Simulation summary

negatively charged NV center in diamond with back-site silicon, a strain of (+0.1%, +0.1%, 0%) and isotopic abundances of 0.53% ¹³C and 10% ²⁹Si by r²SCAN broken-symmetry total energies => singlet energy relative to the triplet 0.25 eV
Th<sub>3</sub>GeO<sub>8</sub> [I-42m, no. 121] by DFT-HSE06 => calculated direct band gap 6.09 eV
Li<sub>2</sub>PdCl<sub>6</sub> [R-3, no. 148] by DFT-HSE06 => calculated energy gap 2.55 eV
Fe<sub>15</sub>Ge<sub>13</sub> [R-3m, no. 166] by DFT-r2SCAN => average volume per atom 14.3 A^3/atom